Computed values

Compound, Space group, Theory, Remark, Bulk modulus [GPa]
tetragonal Pt4Rh6LiAu, "I4/mmm, #139", MACE-MPA-0 (machine-learned potential), -, 188
MgCd2Zn2O5, Imm2, r2SCAN meta-GGA, -, 126
MgGeTe2, R-3m, optB88-vdW, -, 51
orthorhombic Ca2PdPtN2, "Pmmm, #47", SevenNet-l3i5 (machine-learned potential), -, 86
tetragonal AgGaZn5, "P4/mmm, #123", DFT (PBEsol), -, 80
orthorhombic SrLaCu4Si4, "Cmmm, #65", DFT (PBEsol), -, 106
Zr2SSe2Te, P3m1, rVV10, -, 33
cubic double perovskite Sr2MnTeO6, -, HSE12s, not the ground state, 142